AlB2-type TaB<sub>2</sub>
functional: r²SCAN
density of states within about 0.2 eV of the Fermi level: 0.333 states/eV per atom
mean Fermi velocity: 8.967 10⁵ m/s
Drude plasma energy (mean over directions): 9.350 eV
Drude plasma energy (in the basal plane): 9.206 eV
Drude plasma energy (along c): 9.629 eV
resistivity times mean free path, ρλ (mean over directions): 5.725 10⁻¹⁶ Ω m²